First-principles data

When a surface Rh atom (bonded to 9 Rh, and to W of the adsorbate; 0.1 Å below the adsorbate-free surface's top heavy atom) beside intact adsorbed WCl5 on clean Rh(111) surface (coverage 1.01 per nm²) is calculated with PBEsol ΔSCF on r²SCAN+rVV10 geometries (remark: its lab check passed, but had no case like this; includes a rearrangement of the slab; may be in another magnetic state; at best metastable, as a reacted form is lower), the Rh 3d5/2 binding energy (referenced to the Fermi level, calibrated to one measured line) is 307.07 eV and the Rh 3d5/2 CLS relative to the substrate component is -0.15 eV.